Simulation summary

rutile tin(IV) oxide in P42/mnm, interstitial Au | r2SCAN with HSE06 band edges (remark: a lower state may be missing; spin-orbit coupling matters here, and is left out; less sure for a partly filled d or f shell; a charge may not be stable; an unsure finite-size correction; the carriers may be the host's own; the host's gap may be too narrow) | trap level E_t − E_v (3+/4+): 0.22 eV | trap depth E_c − E_t (3+/4+): 2.63 eV
baddeleyite (zirconium(IV) oxide), interstitial Fe | r2SCAN with HSE06 band edges (remark: a lower state may be missing; less sure for a partly filled d or f shell; the host's gap may be too narrow) | trap level E_t − E_v (2+/3+): 2.17 eV | trap depth E_c − E_t (2+/3+): 3.03 eV | trap level E_t − E_v (+/2+): 3.29 eV | trap depth E_c − E_t (+/2+): 1.91 eV | trap level E_t − E_v (0/+): 4.09 eV | donor ionization energy (0/+): 1.12 eV
Y on W's site beside a vacancy of S in free-standing monolayer 2H-WS2 | dielectric-dependent range-separated hybrid r2SCAN (remark: such values missed their lab check) | trap level E_t − E_v (0/+): 0.35 eV | donor ionization energy (0/+): 2.58 eV | ε(+1/0) − E_vac: -6.08 eV | acceptor ionization energy (−/0): 1.35 eV | trap depth E_c − E_t (−/0): 1.58 eV | ε(0/-1) − E_vac: -5.08 eV
Zn on W's site in free-standing monolayer 2H-WSe2 | r2SCAN+rVV10 (remark: such values missed their lab check) | trap level E_t − E_v (2−/−): 1.94 eV | trap depth E_c − E_t (2−/−): -0.24 eV | ε(-1/-2) − E_vac: -3.41 eV
zinc-blende gallium monoarsenide in F-43m, Ru atom occupying a Ga lattice site | hybrid DFT (HSE06) (remark: not converged with the cell's size; spin-orbit coupling matters here, and is left out; less sure for a partly filled d or f shell; a charge may not be stable) | acceptor ionization energy (−/0): 1.26 eV | trap depth E_c − E_t (−/0): 0.09 eV
zinc-blende indium monoarsenide in F-43m, Be atom occupying an In lattice site | r2SCAN+rVV10 with HSE06 band edges + a hydrogenic model with r2SCAN's band mass (remark: spin-orbit coupling matters here, and is left out; this method missed its lab check) | acceptor ionization energy (−/0): 0.02 eV | trap depth E_c − E_t (−/0): 0.40 eV
α-quartz SiO2 in P3221, vacancy of Si, net spin 1 μB at charge -1 and 0 μB at charge -2, in a metastable form at charge -1 | DFT (r2SCAN) (remark: one charge is never the lowest (negative U); this method missed its lab check) | trap level E_t − E_v (2−/−): 2.97 eV | trap depth E_c − E_t (2−/−): 3.63 eV
anatase (titanium(IV) oxide), interstitial Si | r2SCAN with HSE06 band edges + a hydrogenic model with r2SCAN's band mass (remark: a lower state may be missing; the host's gap is unsure) | trap level E_t − E_v (3+/4+): 3.56 eV | trap depth E_c − E_t (3+/4+): 0.07 eV | trap level E_t − E_v (2+/3+): 3.59 eV | trap depth E_c − E_t (2+/3+): 0.04 eV | trap level E_t − E_v (+/2+): 3.62 eV | trap depth E_c − E_t (+/2+): 0.02 eV